Within SevenNet-l3i5 (machine-learned potential), HfSi3C2Ge2 (space group Pm) (remark: without LO-TO splitting) is found to have a highest phonon wavenumber at q = 0 (without LO–TO splitting) of 804 cm⁻¹.
Within HSE06@PBE, Al3InZn2O8 (space group R-3m) is found to have a calculated lowest direct band-gap energy E_dir of 4.698 eV.
Sn3Ge3Si2 (space group P3m1) was studied in r2SCAN meta-GGA, where its atomic volume equals 26 A^3/atom.
Y2GeSiO7 (space group Cm) was studied in DFT (PBE), where its electron band mass equals 0.48 mₑ.
Within SCAN, Cr2GdKO6 (space group P4/mmm) is found to have a total magnetic moment per atom of 1.1 μB per atom.
Within DFT (PBE), NaLiClBr (space group R3m) is found to have a total (electronic + ionic) dielectric constant of 13.
SnSiO4 (space group R-3m) was studied in HSE06@PBE, where its calculated E_g equals 4.5 eV.
Fe2KRbF6 (space group P4/mmm) was studied in PBE+U, where its atomic volume equals 15 A^3/atom.
Within PET-OMAD-S (machine-learned potential), W2NbTa2C5 (space group C2/m) (-1.5% uniaxial strain parallel to [001]) is found to have an atomic volume of 11 A^3/atom.
A nanosheet of HfSnS4 (using the SnPtS4 cell parameters) was studied in DFT (PBEsol), where its calculated lowest direct band-gap energy E_dir equals 1.043 eV.
Within DFT (PBEsol), Zr2LaNaO6 (space group Imm2) is found to have an energy difference ΔE with respect to the Cm phase of -22.20 meV atom⁻¹.
Within DFT (PBEsol), In2Se (space group I4/mmm) (on the lattice of Ag2Se) is found to have a lowest zone-center optical phonon frequency (negative if imaginary) of 137.0 cm⁻¹.
Within PBE+D3(BJ), MoVS2Se2 (space group P-6m2) is found to have an atomic volume of 18 A^3/atom.
AlScB2N4 (space group P3m1) was studied in PET-OMat-S (machine-learned potential), where its atomic volume equals 9 A^3/atom.
Ta2SnMnO8 (space group C2/m) was studied in DFT (PBEsol), where its total magnetic moment per atom equals 0.4 μB per atom.
Within DFT (PBE), BaK2Si4 (space group Ima2) (+0.8% uniaxial strain parallel to [010]) is found to have an atomic volume of 31 A^3/atom.